{"formula": "gaseous InMe2(SiH3)⁺", "case": "doublet, cation of: dimethyl(silyl)indium", "xc": "ωB97X-D3(BJ)", "center–ligand internuclear distance R(In–C) [Å]": 2.099, "r(In-Si) [Å]": 2.895, "bond angle ∠(C–In–C) [deg]": 162, "smallest ∠(C–In–Si) [deg]": 97, "widest C–In–Si angle [deg]": 101}